First-principles data

As<sub>2</sub>CdCs<sub>2</sub>K<sub>2</sub> (R-3m) by r²SCAN+rVV10 => per-atom electron population of the occupied Cs(5p) states 6.0, occupied Cs 5p band center relative to the valence band maximum -9.37 eV, per-atom electron population of the occupied K(3p) states 6.0, occupied K 3p band center relative to the valence band maximum -14.77 eV, per-atom electron population of the occupied Cd(4d) states 9.9, occupied Cd 4d band center relative to the valence band maximum -8.49 eV